Within PET-MAD-S 1.6 (machine-learned potential), tetragonal Co2Cu2In2TiZr (space group #115) (+0.8% biaxial strain in the (110) plane) is found to have a softest optical mode frequency at q = 0 (negative if unstable) of 51.13 cm^-1.
Within r²SCAN, orthorhombic Cl3FRb2V (space group #71) (+2.4% uniaxial strain along [001], other dimensions held) (remark: not the ground state) is found to have a softest optical mode frequency at q = 0 (negative if unstable) of 48.02 cm^-1.